Simulation summary

Calculations on a (100)-oriented surface of GaPt2YGe [P4/nmm, tetragonal] (4.1 Å film) with HSE06 yield a density of states within about 0.2 eV of the Fermi level of 0.395 states/eV per atom.
Calculations on a (100)-oriented surface of InZnAu4Sr [I-4m2, tetragonal] (7.1 Å film) with LDA (remark: doubtful) yield a density of states within about 0.2 eV of the Fermi level of 0.293 states/eV per atom.
With HISS, we obtain for the (0001) surface of Ni [R-3m] (12.0 Å film) (remark: doubtful: the cells may be in different spin or electronic states, so their differences needn't come from the stated change) a density of states within about 0.2 eV of the Fermi level of 0.211 states/eV per atom, a spin polarisation near the Fermi level of 4.33 % and a largest spin moment on one atom of 1.006 μB.
Calculations on CoPrGe3 [I4mm, tetragonal] with HSE06 yield a density of states within about 0.2 eV of the Fermi level of 0.270 states/eV per atom, a spin polarisation near the Fermi level of 4.01 % and a largest spin moment on one atom of 2.016 μB.
Calculations on the (010) surface of Al2Cu [P21/m] (5.6 Å film) with r2SCAN yield a density of states within about 0.2 eV of the Fermi level of 0.345 states/eV per atom.
With HSE06, we obtain for a (100)-oriented surface of Ru2SrSiP [I4mm, tetragonal] (6.2 Å film) a density of states within about 0.2 eV of the Fermi level of 0.356 states/eV per atom.
Calculations on PtCo2Si2 [P4/mbm, tetragonal] with PBEsol+SOC yield a density of states within about 0.2 eV of the Fermi level of 0.596 states/eV per atom.
With r2SCAN, we obtain for a (100)-oriented surface of CuBaGe3 [I4mm, tetragonal] (6.8 Å film) (remark: doubtful) a density of states within about 0.2 eV of the Fermi level of 0.471 states/eV per atom.
With r2SCAN, we obtain for the (001) surface of Y2Pt2In3 [C2/m] (6.8 Å film) a density of states within about 0.2 eV of the Fermi level of 0.604 states/eV per atom.
Calculations on the (001) surface of TaTi4C5 [I4/m] (4.3 Å film) with HSE06 yield a density of states within about 0.2 eV of the Fermi level of 0.265 states/eV per atom.
Calculations on a (100) film of ScGeO (about 7 Å thick (on the ordered crystal's own axes), with La for the outermost Sc) with PBEsol (remark: doubtful) yield a density of states within about 0.2 eV of the Fermi level of 0.365 states/eV per atom.
With PBEsol, we obtain for a (11-20) film of VTiC2 (about 7 Å thick (on the ordered crystal's own axes), with W for the outermost V) a density of states within about 0.2 eV of the Fermi level of 0.613 states/eV per atom.
Calculations on a (11-20)-oriented surface of AlCoRhRu [P3m1, trigonal] (8.2 Å film) with r²SCAN+rVV10 yield a density of states within about 0.2 eV of the Fermi level of 0.733 states/eV per atom, a spin polarisation near the Fermi level of -24.76 % and a largest spin moment on one atom of 2.248 μB.
With rev-vdW-DF2, we obtain for In2CuSb2 [P21/c, monoclinic] a density of states within about 0.2 eV of the Fermi level of 0.360 states/eV per atom.
With mBEEF, we obtain for a (001)-oriented surface of In3Mg8 [C2/m, monoclinic] (11.1 Å film) a density of states within about 0.2 eV of the Fermi level of 0.509 states/eV per atom.
With optB86b-vdW, we obtain for a (100)-oriented surface of PtMg2SrGe [I4mm, tetragonal] (4.4 Å film) (remark: doubtful) a density of states within about 0.2 eV of the Fermi level of 0.513 states/eV per atom.
Calculations on a (10-10)-oriented surface of Ni2IrSb6 [P-31m, trigonal] (11.5 Å film) with HSE06 yield a density of states within about 0.2 eV of the Fermi level of 0.415 states/eV per atom.
With PBEsol, we obtain for a (11-20)-oriented surface of Cu2NiCo [P-6m2, hexagonal] (7.4 Å film) a density of states within about 0.2 eV of the Fermi level of 0.957 states/eV per atom, a spin polarisation near the Fermi level of -63.86 % and a largest spin moment on one atom of 1.802 μB.
Calculations on a (010) film of Ni2Pt (about 11 Å thick, with Fe for the outermost Ni) with PBEsol+SOC yield a density of states within about 0.2 eV of the Fermi level of 1.334 states/eV per atom, a largest spin moment on one atom of 3.070 μB and a largest orbital moment on one atom, in size of 0.115 μB.
With r2SCAN, we obtain for a (110)-oriented surface of RuB [I41md, tetragonal] (9.0 Å film) a density of states within about 0.2 eV of the Fermi level of 0.687 states/eV per atom.
With r²SCAN+SOC, we obtain for the (001) surface of Y3Te2Se [I4/mmm] (9.1 Å film) a density of states within about 0.2 eV of the Fermi level of 0.382 states/eV per atom.
With PBEsol, we obtain for AuPd2Zr2 [Cmcm, orthorhombic] a density of states within about 0.2 eV of the Fermi level of 0.671 states/eV per atom, a shear modulus (Hill average) of 50.70 GPa, a Young's modulus (Hill average) of 137.2 GPa, a Poisson's ratio (Hill average) of 0.353, a longitudinal speed of sound in a polycrystal of 4.500 km/s and a transverse speed of sound in a polycrystal of 2.144 km/s.
With TASK, we obtain for a (10-10)-oriented surface of Cu3Ir [P63/mmc, hexagonal] (13.4 Å film) a density of states within about 0.2 eV of the Fermi level of 0.868 states/eV per atom.
Calculations on AlRu4Ta2Ti [R-3m, rhombohedral] with WC yield a density of states within about 0.2 eV of the Fermi level of 0.465 states/eV per atom.
With rev-vdW-DF2, we obtain for the (110) surface of Nb4Mo3Cr [P4/mmm] (11.2 Å film) a density of states within about 0.2 eV of the Fermi level of 0.923 states/eV per atom.
Calculations on a (100)-oriented surface of Pt2TiScCa [I-4m2, tetragonal] (10.9 Å film) with r²SCAN+SOC yield a density of states within about 0.2 eV of the Fermi level of 0.947 states/eV per atom.
Calculations on the (110) surface of Nb3Ag2 [I4/mmm] (7.1 Å film) with PBEsol yield a density of states within about 0.2 eV of the Fermi level of 0.808 states/eV per atom.
With r²SCAN+rVV10, we obtain for a (10-11)-oriented surface of Sc4S [R-3m, rhombohedral] (8.8 Å film) (remark: doubtful: the cells may differ in a second way, such as a distortion that only some of them made, so their differences needn't come from the stated change) a density of states within about 0.2 eV of the Fermi level of 1.285 states/eV per atom.
Calculations on a (001) film of AgIrMoW (about 10 Å thick (on the ordered crystal's own axes), with Ru for the outermost Mo) with PBEsol yield a density of states within about 0.2 eV of the Fermi level of 1.150 states/eV per atom.
With LDA, we obtain for MgBa [P4/mmm, tetragonal] a density of states within about 0.2 eV of the Fermi level of 0.775 states/eV per atom and a mean Fermi velocity of 5.459 10⁵ m/s.
With MS-PBEl, we obtain for In2AuYb [Cmcm, orthorhombic] a density of states within about 0.2 eV of the Fermi level of 0.323 states/eV per atom.
With PBEsol, we obtain for the (001) surface of Ti8Nb [I4/mmm] (4.0 Å film) a density of states within about 0.2 eV of the Fermi level of 1.283 states/eV per atom.